Computed values

tetragonal germanium disulfide (space group I-42d) / PBEsol / shear modulus: 14 GPa / Young's modulus: 34 GPa; vs experiment: GeS2 (amorphous): shear modulus 6.06 GPa (glass, listed for glass transition range), Young's modulus 20 GPa